According to DFT-PBEsol, monoclinic ordered AlP₀.₂₅As₀.₇₅ (Pm) has a density of 3.398 g/cm³, a mean distance to the nearest neighbour of 2.414 Å, a lattice constant a of 6.520 Å, a lattice constant b of 3.969 Å, a lattice constant c of 6.867 Å and a β of the conventional cell of 90.00 °.
According to DFT-PBE, monoclinic LaLuSc₂Al₄O₁₂ (C2/m) has a density of 5.057 g/cm³, a mean distance to the nearest neighbour of 1.929 Å, a lattice constant a of 23.81 Å, a lattice constant b of 3.383 Å, a lattice constant c of 5.922 Å and a β of the conventional cell of 104.3 °.
At the DFT-PBEsol level, triclinic W₂VMoSi₈ (P-1) shows a density of 7.779 g/cm³, a mean distance to the nearest neighbour of 2.561 Å, a lattice constant a of 4.505 Å, a lattice constant b of 6.362 Å, a lattice constant c of 6.364 Å and a mean distance from Mo to its 10 nearest neighbours of 2.599 Å.
At the DFT-PBE level, rhombohedral Lu₄AlGa₃O₁₂ (R3) shows a density of 8.013 g/cm³, a mean distance to the nearest neighbour of 2.037 Å, a lattice constant a of 5.325 Å, a lattice constant c of 28.55 Å, a mean distance from Al to its 6 nearest neighbours of 1.987 Å and a mean distance from Ga to its 6 nearest neighbours of 2.072 Å.
According to DFT-PBEsol, HfSnSe3S (P1) has a density of 7.073 g/cm³, a mean distance to the nearest neighbour of 2.626 Å, a lattice constant a of 6.112 Å, a lattice constant b of 6.592 Å, a lattice constant c of 6.606 Å and a mean distance from S to its 3 nearest neighbours of 2.629 Å.
According to DFT-PBEsol, triclinic HfSnSe₂S₂ (P1) has a density of 6.718 g/cm³, a mean distance to the nearest neighbour of 2.592 Å, a lattice constant a of 6.040 Å, a lattice constant b of 6.488 Å, a lattice constant c of 6.559 Å and a mean distance from S to its 3 nearest neighbours of 2.593 Å.
According to DFT-PBE, Bi2InGaO6 (R3) has a density of 8.127 g/cm³, a mean distance to the nearest neighbour of 2.127 Å, a lattice constant a of 5.731 Å, a lattice constant c of 15.05 Å, a mean distance from In to its 6 nearest neighbours of 2.256 Å and a mean distance from Ga to its 6 nearest neighbours of 2.075 Å.
According to DFT-PBE, cubic ordered Al₀.₂₅Ga₀.₇₅Sb (P-43m) has a density of 5.015 g/cm³, a mean distance to the nearest neighbour of 2.689 Å, a lattice constant a of 6.210 Å, a mean distance from Ga to its 4 nearest neighbours of 2.689 Å and a mean distance from Al to its 4 nearest neighbours of 2.689 Å.
Measurements on ZrSiO4 (zircon, I41/amd) find a density of 4670 kg/m³. According to DFT-PBEsol, monoclinic ZrSiO₄ (C2) has a density of 2.171 g/cm³, a mean distance to the nearest neighbour of 1.705 Å, a lattice constant a of 5.847 Å, a lattice constant b of 10.13 Å, a lattice constant c of 9.471 Å and a β of the conventional cell of 90.00 °.
At the DFT-PBEsol level, cubic ordered ZnTe₀.₂₅Se₀.₇₅ (P-43m) shows a density of 5.483 g/cm³, a mean distance to the nearest neighbour of 2.474 Å, a lattice constant a of 5.745 Å, a mean distance from Te to its 4 nearest neighbours of 2.577 Å and a mean distance from Se to its 4 nearest neighbours of 2.459 Å.
According to DFT-r2SCAN, orthorhombic Mg₅ZnCdSe₇ (Imm2) has a density of 4.907 g/cm³, a mean distance to the nearest neighbour of 2.712 Å, a lattice constant a of 3.870 Å, a lattice constant b of 5.490 Å, a lattice constant c of 27.14 Å and a mean distance from Zn to its 6 nearest neighbours of 2.694 Å.
At the DFT-PBE level, rhombohedral Mg₂SnGeO₆ (R3) shows a density of 5.130 g/cm³, a mean distance to the nearest neighbour of 1.977 Å, a lattice constant a of 5.181 Å, a lattice constant c of 14.04 Å, a mean distance from Sn to its 6 nearest neighbours of 2.094 Å and a mean distance from Ge to its 6 nearest neighbours of 1.950 Å.
At the DFT-PBE level, tetragonal BaSrCu₄B₄O₁₂ (I422) (remark: not the ground state) shows a density of 3.962 g/cm³, a mean distance to the nearest neighbour of 1.608 Å, a lattice constant a of 9.151 Å, a lattice constant c of 7.151 Å, a mean distance from Sr to its 8 nearest neighbours of 2.695 Å and a mean distance from Ba to its 8 nearest neighbours of 2.791 Å.
At the DFT-PBE level, monoclinic Mg₄As₂BrCl (P2/m) shows a density of 3.314 g/cm³, a mean distance to the nearest neighbour of 2.737 Å, a mean distance from Br to its 6 nearest neighbours of 3.062 Å and a mean distance from Cl to its 6 nearest neighbours of 3.051 Å.
At the DFT-PBE level, orthorhombic Cs₂NiPd₂Se₄ (Fmmm) shows a density of 5.180 g/cm³, a mean distance to the nearest neighbour of 2.695 Å, a lattice constant a of 6.661 Å, a lattice constant b of 10.89 Å, a lattice constant c of 15.08 Å and a mean distance from Ni to its 4 nearest neighbours of 2.343 Å.
At the DFT-PBE level, B4AlSb2As3 (Imm2) shows a density of 5.101 g/cm³, a mean distance to the nearest neighbour of 2.182 Å, a lattice constant a of 3.659 Å, a lattice constant b of 18.40 Å, a lattice constant c of 5.208 Å and a mean distance from Sb to its 3 nearest neighbours of 2.275 Å.
According to DFT-PBE, orthorhombic HfTiNb₂Ge₈ (C222) has a density of 8.209 g/cm³, a mean distance to the nearest neighbour of 2.664 Å, a lattice constant a of 8.777 Å, a lattice constant b of 8.963 Å, a lattice constant c of 5.108 Å and a mean distance from Ti to its 10 nearest neighbours of 2.813 Å.
At the DFT (LDA) level, monoclinic In₃AlGa₄As₈ (Pm) shows a density of 5.392 g/cm³, a mean distance to the nearest neighbour of 2.472 Å, a lattice constant a of 9.995 Å, a lattice constant b of 4.082 Å, a lattice constant c of 10.00 Å and a β of the conventional cell of 109.4 °.
At the DFT-PBE level, monoclinic MgCd₅Te₅Se (Cm) shows a density of 5.189 g/cm³, a mean distance to the nearest neighbour of 2.771 Å, a lattice constant a of 7.978 Å, a lattice constant b of 13.84 Å, a lattice constant c of 7.555 Å and a β of the conventional cell of 90.05 °.
At the DFT-PBEsol level, triclinic Cd₈Zn₄Se₃S₅Te₄ (P1) shows a density of 5.413 g/cm³, a mean distance to the nearest neighbour of 2.497 Å, a lattice constant a of 8.037 Å, a lattice constant b of 8.431 Å, a lattice constant c of 10.91 Å and a mean distance from Se to its 4 nearest neighbours of 2.568 Å.
According to DFT-PBE, monoclinic Al₂Ga₄P₃As₃ (Cm) has a density of 4.054 g/cm³, a mean distance to the nearest neighbour of 2.413 Å, a lattice constant a of 6.864 Å, a lattice constant b of 11.89 Å, a lattice constant c of 6.530 Å and a β of the conventional cell of 90.00 °.
At the DFT-PBEsol level, monoclinic MgZn₂Cd₃O₆ (Cm) shows a density of 5.868 g/cm³, a mean distance to the nearest neighbour of 2.022 Å, a lattice constant a of 5.951 Å, a lattice constant b of 10.30 Å, a lattice constant c of 5.434 Å and a β of the conventional cell of 90.03 °.
At the DFT-PBE level, cubic ordered MgTe₀.₂₅Se₀.₇₅ (P-43m) shows a density of 3.345 g/cm³, a mean distance to the nearest neighbour of 2.634 Å, a lattice constant a of 6.120 Å, a mean distance from Te to its 4 nearest neighbours of 2.760 Å and a mean distance from Se to its 4 nearest neighbours of 2.615 Å.
At the DFT-PBEsol level, Li4H8O4I2BrCl (Pm) shows a density of 2.929 g/cm³, a mean distance to the nearest neighbour of 1.482 Å, a lattice constant a of 5.763 Å, a lattice constant b of 7.880 Å, a lattice constant c of 5.861 Å and a β of the conventional cell of 92.42 °.
At the DFT-PBEsol level, Sc2Si3N4O3 (P-421m) shows a density of 3.539 g/cm³, a mean distance to the nearest neighbour of 1.756 Å, a lattice constant a of 7.440 Å, a lattice constant c of 4.716 Å and a mean distance from Sc to its 9 nearest neighbours of 2.450 Å.
At the DFT-PBE level, TaNbB4 (Immm) shows a density of 9.486 g/cm³, a mean distance to the nearest neighbour of 2.008 Å, a lattice constant a of 3.106 Å, a lattice constant b of 5.373 Å, a lattice constant c of 6.652 Å and a mean distance from Ta to its 12 nearest neighbours of 2.445 Å.
At the DFT-PBE level, Sn7Si (P-43m) shows a density of 5.183 g/cm³, a mean distance to the nearest neighbour of 2.753 Å, a lattice constant a of 6.505 Å, a mean distance from Si to its 4 nearest neighbours of 2.688 Å and a mean distance from Sn to its 4 nearest neighbours of 2.837 Å.
According to DFT-PBEsol, monoclinic Y₂ScGaAlN₅ (Cm) has a density of 5.467 g/cm³, a mean distance to the nearest neighbour of 2.082 Å, a lattice constant a of 9.941 Å, a lattice constant b of 4.650 Å, a lattice constant c of 6.953 Å and a β of the conventional cell of 132.6 °.
According to DFT-r2SCAN, triclinic SnGe₂S₄O₂ (P1) has a density of 3.581 g/cm³, a mean distance to the nearest neighbour of 1.990 Å, a lattice constant a of 5.601 Å, a lattice constant b of 5.878 Å, a lattice constant c of 6.769 Å and a mean distance from O to its 2 nearest neighbours of 1.824 Å.
According to DFT-PBE, cubic ordered Sn₀.₆₂₅Si₀.₃₇₅ (P-43m) has a density of 4.712 g/cm³, a mean distance to the nearest neighbour of 2.671 Å, a lattice constant a of 6.205 Å, a mean distance from Si to its 4 nearest neighbours of 2.653 Å and a mean distance from Sn to its 4 nearest neighbours of 2.709 Å.
At the PBE+D3(BJ) level, trigonal Al₈Te₂Se₃S₃ (P3m1) shows a density of 3.378 g/cm³, a mean distance to the nearest neighbour of 2.455 Å, a lattice constant a of 3.749 Å, a lattice constant c of 32.49 Å and a mean distance from Al to its 4 nearest neighbours of 2.485 Å.
According to DFT-r2SCAN, cubic Bi₇Si (Pm-3m) has a density of 9.520 g/cm³, a mean distance to the nearest neighbour of 3.191 Å, a lattice constant a of 6.383 Å, a mean distance from Si to its 6 nearest neighbours of 3.191 Å and a mean distance from Bi to its 6 nearest neighbours of 3.191 Å.